{"formula": "zinc-blende GaAs", "sg": "F-43m, No. 216", "case": "Se_As-V_Ga pair, charge 0, spin 1, about Cs symmetry, nucleus: As with 3 Ga at 2.44 to 2.47 Å, 3.63 Å from the atom with the most spin", "xc": "DD-PBE0 on HSE06 geometries", "remark": "the ground state is unsure", "quadrupole coupling eQVzz/h of ⁷⁵As [MHz]": 34.8, "net spin on the atom (in its Voronoi cell) [electrons]": 0.201}